Calculated properties

- InGaAlN3 (Imm2), neutral In vacancy, 30-atom cell, from the pure elements: r²SCAN (remark: doubtful: it includes the strain energy of another functional's geometry) formation energy 5.6 eV
- W2MoS3Se3, P(Se) defect (site 3 of 3) in a sheet, 16.7% P: HSE (remark: doubtful) vacuum work function 5.8 eV
- Ge10SiCP12, 2D form: GGA-PBEsol E_vac − E_VBM 5.7 eV
- Sc2Al2SiO8 (Cm): GGA-PBE hole conductivity effective mass (directional harmonic mean) 3.905 m_e